Computed values

gas-phase reaction Zr(OMe)4(NMe3) → Zr(OMe)4 + NMe3
functional: ωB97M-V//PBE0-D3(BJ)
remark: not checked against measurements
bond dissociation enthalpy at 298 K: 71.8 kJ/mol
Gibbs energy of reaction at 298 K and 1 bar: 30 kJ/mol
Gibbs energy of reaction at 500 K and 1 bar: 1 kJ/mol
Gibbs energy of reaction at 700 K and 1 bar: -27 kJ/mol